## 4H-CSi (P6$_{3}$mc), Pt substitutional on Si, 4H polytype, charge +1, spin 1/2, on the hexagonal site of Si, about Cs symmetry, nucleus: Si with 4 C at 1.86 to 1.88 Å, 3.15 Å from the atom with the most spin
PBEsol on HSE06 geometries results
net spin on the atom (in its Voronoi cell): 0.016 electrons

## ZrN(100) surface carrying 19.1 adsorbed hydrogen atoms per nm², with no adsorbates beforehand, 0.84 nm² cell
RPBE//r2SCAN+rVV10 results
remark: a rebuilt layer, which a real surface needn't reach
work function: 3.31 eV
change in work function from the unmodified surface: 1.18 eV